DFT results

Task: estimate the DFT (r2SCAN) result for S on Si's site near Si on Ti's site in titanium disilicide [Fddd, #70] (with a the shortest axis and c the longest) (remark: not checked against measurements).
Answer: formation energy relative to that of off-center S on Ti's site -0.20 eV